{"formula": "Ag₅Cu₄ intermetallic", "sg": "Fmm2, No. 42", "xc": "r²SCAN", "volume [Å³ per atom]": 15}
{"formula": "Ga₂BP₃", "sg": "P3m1, No. 156", "xc": "GGA-PBEsol", "volume [Å³ per atom]": 17}